Calculated properties

formula  case  functional  remark  result
the aqueous cleavage of the Hf-O bond of Hf(OH)3-OHf(OH)3 (a cluster model of HfO2) by two HF  3 further explicit waters, etchant at 1 mol/L, its parts already together, a path on which the metal first binds the new group  LC-ωPBE-D3(BJ)/SMD//B3LYP-D4  this method missed its lab check; the change with temperature is unreliable; the metal has fewer neighbors than in many solids, so may react far more easily than its film; the metal may hold too few waters; ωB97M-V's barriers on metals are below measured ones; forms with a further bridge, which can be much lower, were left out  log10 of the Eyring rate constant per bond (s⁻¹) at 80 °C and 1 M preassociated etchant 3.8
Si(CH3)(OH)2–OSiH3 + HF·H3O⁺ (aqueous Si–O cleavage, low-k OSG cluster model)  3 more waters included explicitly, 1 mol dm⁻³ etchant with its components already associated, proceeds associatively  DLPNO-CCSD(T)/CBS//B3LYP-D4 plus ωB97M-V/SMD solvation  this method missed its lab check; the change with temperature is unreliable  log10 of the Eyring rate constant per bond (s⁻¹) at 80 °C and 1 M preassociated etchant 0.6
acid attack by aqueous H3O⁺ on the silicon nitride model cluster Si(OH)2F-NHSiH3 with hydrolysis of its Si–N bond  microsolvated by 3 extra waters, 1 mol/L etchant, associative route  PBE0-D3(BJ)/SMD//B3LYP-D4  this method missed its lab check; the change with temperature is unreliable; ωB97M-V's Si-N barriers are far below those from measured etch rates  log10 k (Eyring, per bond, k in s⁻¹, 80 °C, 1 M etchant) 3.7; log10 k (Eyring, per bond, k in s⁻¹, 160 °C, 1 M etchant) 3.5
the aqueous cleavage of the Zn-O bond of Zn(OH)(H2O)2-OSn(OH)3 (a cluster model of an oxide of In, Ga, Zn or Sn, such as IGZO or ITO) by oxalic acid  3 further explicit waters, etchant at 1 mol/L, a path on which the metal first binds the new group  PBE0-D3(BJ)/SMD//B3LYP-D4  this method missed its lab check; the change with temperature is unreliable; the vibrations don't confirm a saddle; the metal has fewer neighbors than in many solids, so may react far more easily than its film; the metal may hold too few waters; ωB97M-V's barriers on metals are below measured ones; forms with a further bridge, which can be much lower, were left out  log10 k (Eyring, per bond, k in s⁻¹, 80 °C, 1 M etchant) 7.9
the aqueous cleavage of the Sn-O bond of Sn(OH)2F-OSn(OH)3 (a cluster model of SnO2) by acid hydrolysis with H3O⁺  3 further explicit waters, etchant at 1 mol/L, hydrolysis  LC-ωPBE-D3(BJ)/SMD//B3LYP-D4  this method missed its lab check; the change with temperature is unreliable; the metal has fewer neighbors than in many solids, so may react far more easily than its film; the metal may hold too few waters; ωB97M-V's barriers on metals are below measured ones; forms with a further bridge, which can be much lower, were left out  log10 k (Eyring, per bond, k in s⁻¹, 80 °C, 1 M etchant) 6.3; log10 k (Eyring, per bond, k in s⁻¹, 160 °C, 1 M etchant) 7.4
aqueous cleavage of the Si-B bond of SiH2(OH)-BH3⁻ (a cluster model of boron-doped silicon) by OH⁻  3 additional explicit water molecules, 1 M etchant, direct pathway without adduct formation  r²SCAN-D4/SMD//B3LYP-D4  this method missed its lab check; the change with temperature is unreliable; continuum solvation is poor at so high a charge  log10 k (Eyring, per bond, k in s⁻¹, 80 °C, 1 M etchant) -8.9
aqueous oxidation of the Si-Si bond of SiH-Si at a corner of a ten-atom cage cut from silicon and capped with H, as on a (111) face (a cluster model of silicon) by peracetic acid  concerted oxidation with 3 additional explicit waters, etchant concentration 1 mol L⁻¹  PBE0-D3(BJ)/SMD//B3LYP-D4  this method missed its lab check; the change with temperature is unreliable  log10 k (Eyring, per bond, k in s⁻¹, 80 °C, 1 M etchant) -4.3
Si–N bond cleavage by F⁻ in the silicon nitride cluster model Si(NH2)F2-NHSiH3 in aqueous solution  microsolvated by 3 extra waters, 1 mol/L etchant, associative route  LC-ωPBE-D3(BJ)/SMD//B3LYP-D4  this method missed its lab check; the change with temperature is unreliable; ωB97M-V's Si-N barriers are far below those from measured etch rates  log10 k (Eyring, per bond, k in s⁻¹, 80 °C, 1 M etchant) 2.3
attack by H2O2, with retention of its O–O bond, that ruptures the Zr–O bond of a Zr(OH)3-OZr(OH)3 cluster representing ZrO2 in aqueous medium  3 additional explicit waters, etchant concentration 1 mol/L, via initial coordination of the entering group to the metal  ωB97M-V/C-PCM//B3LYP-D4  this method missed its lab check; the change with temperature is unreliable; the metal has fewer neighbors than in many solids, so may react far more easily than its film; the metal may hold too few waters; ωB97M-V's barriers on metals are below measured ones; forms with a further bridge, which can be much lower, were left out  log10 k (Eyring, per bond, k in s⁻¹, 80 °C, 1 M etchant) 1.2
water-induced Si–F scission in Si(OH)2F-F under aqueous conditions  microsolvated by 3 additional waters, in pure water, associative channel  DLPNO-CCSD(T)/CBS//B3LYP-D4 plus ωB97M-V/SMD solvation  this method missed its lab check; the change with temperature is unreliable  per-bond log10 TST rate (rate in s⁻¹) in water alone at T = 80 °C 2.6; per-bond log10 TST rate (rate in s⁻¹) in water alone at T = 160 °C 2.9
scission of the Si-N bond of Si(NH2)2(OH)-NH2 (a Si3N4 model cluster) by HF2⁻ in aqueous solution  microsolvated by 3 extra waters, 1 mol/L etchant, associative route  ωB97M-V/C-PCM//B3LYP-D4  this method missed its lab check; the change with temperature is unreliable; ωB97M-V's Si-N barriers are far below those from measured etch rates  log10 k (Eyring, per bond, k in s⁻¹, 80 °C, 1 M etchant) 4.2
the aqueous oxidation of the Si-Si bond of SiH(SiH3)(OH)-SiH3 (a cluster model of silicon) by peracetic acid  3 further explicit waters, etchant at 1 mol/L, multistep oxidation  PBE0-D3(BJ)/SMD//B3LYP-D4  this method missed its lab check; the change with temperature is unreliable  log10 k (Eyring, per bond, k in s⁻¹, 80 °C, 1 M etchant) 0.1